Simulation summary

## Ga₂InSb₃(010) slab [Cmc2₁], 11.4 Å film
HSE results
average nearest-neighbor distance: 2.664 Å
separation of the film's two opposite outermost atomic planes: 9.832 Å
shortest nearest-neighbor distance: 2.573 Å